{"formula": "NaLaTe2", "sg": "R-3m", "xc": "SCAN+rVV10", "electron band mass [m_e]": 0.48}
{"formula": "Zr2BiKO6", "sg": "#99", "xc": "DFT-PBEsol", "electron band mass [m_e]": 1.50}
{"formula": "Hf3Ca2O8", "sg": "#12", "xc": "DFT-PBEsol", "electron band mass [m_e]": 0.93}
{"formula": "ZnPbSSe", "sg": "#186", "xc": "DFT (LDA)", "electron band mass [m_e]": 0.28}
{"formula": "Ca3SiF2", "sg": "#63", "xc": "DFT-HSE06", "remark": "doubtful", "electron band mass [m_e]": 0.48}
{"formula": "ZnB2O4", "sg": "#15", "xc": "HISS", "electron band mass [m_e]": 0.61}
{"formula": "TiNa2Rb2Se4", "sg": "#21", "xc": "BEEF-vdW", "remark": "doubtful", "electron band mass [m_e]": 2.13}
{"formula": "Rb2AsCl5", "sg": "#107", "xc": "DFT-r2SCAN", "remark": "doubtful", "electron band mass [m_e]": 0.86}
{"formula": "Ag2SrBaTe2F2", "sg": "#99", "xc": "DFT-r2SCAN", "electron band mass [m_e]": 0.27}
{"formula": "Be3ZnS3Te", "sg": "R3m", "xc": "DFT-r2SCAN", "electron band mass [m_e]": 0.35}
{"formula": "Bi2Te2O7", "sg": "C2/m", "xc": "r2SCAN+rVV10", "remark": "doubtful", "electron band mass [m_e]": 0.71}
{"formula": "KRb5O2Te", "sg": "#123", "xc": "DFT-PBEsol", "remark": "doubtful: the gap is so narrow that the bands may be inverted", "electron band mass [m_e]": 0.33}
{"formula": "CdNa2GeSe4", "sg": "#82", "xc": "DFT-r2SCAN", "electron band mass [m_e]": 0.26}
{"formula": "Ga2AlPAs2", "sg": "Imm2", "xc": "MGGAC", "remark": "doubtful", "electron band mass [m_e]": 0.36}
{"formula": "Pb7Se5Te2", "sg": "#166", "xc": "TASK", "electron band mass [m_e]": 0.25}
{"formula": "YNbS4", "sg": "I41/a", "xc": "TM", "electron band mass [m_e]": 1.19}